Computed values

Hf2S3Se, two-dimensional crystal
functional: PBEsol+SOC
remark: doubtful: it includes the strain energy of another functional's geometry
formation energy: -1.51 eV/atom